Calculated properties

## MgCuSn2As4 (I-4)
r2SCAN+rVV10 results
atomic volume: 25.4 Å3/atom